First-principles data

formula; system; theory; remark; result
loss of one H atom from adsorbed CH3CCH to the Rh(111) surface, leaving CH3CC* and H*; -; optB88-vdW//rev-vdW-DF2; not checked against measurements; ΔE_rxn (species adsorbed separately) 0.40 eV
surface step Ru(CH2CHCHCH2)* + O* → Ru* + CH2CHCHCH2O* on a Ru(10-15) surface; -; RPBE//rev-vdW-DF2; this method puts whole depositions too far uphill; ΔE_rxn (species adsorbed separately) 0.91 eV
organosilicate glass (SiCOH) with CH3/Si = 1/3 (Si30C10O55H30 model); reaction Si-O + HF → Si-F + H-O of one molecule with one Si-O bond, minimum over the sampled bonds of this type; r2SCAN+rVV10; "this method missed its lab check on reaction energies; the glass is a bond-switching model"; reaction energy ΔE referenced to the isolated molecule and the bare glass, negative if favorable -0.98 eV
formation of Al(N(CH3)2)2* and N(CH3)2* from Al(N(CH3)2)3* on the Al3Sc(111) slab with both Al and Sc in the terminating layer; -; optB88-vdW//rev-vdW-DF2; this method puts whole depositions too far uphill; ΔE_rxn (species adsorbed separately) 0.08 eV